crystal & space group & system & method & result \\
\hline
ScGaN2 & R-3m & (10-10) surface, 4.5 Å film & PET-OMAD-S+D3(BJ) (machine-learned potential) & surface energy γ 2.95 J/m² \\
In3P2Sb & Imm2, no. 44 & - & DFT (PBEsol) & length of lattice vector a 4.290 Å; lattice constant b 12.88 Å; length of lattice vector c 6.073 Å; density 5.226 g/cm^3; nearest-neighbor distance averaged over all atoms 2.583 Å; minimum distance between any two atoms 2.546 Å \\